Computed values

Calculations on Ga2S2Se in #44 with r²SCAN yield a unit-cell parameter a of 3.703 angstrom, a b-axis lattice constant of 11.45 angstrom, a c of 5.407 angstrom, a density of 4.092 g cm⁻³ and an average nearest-neighbor distance of 2.326 angstrom.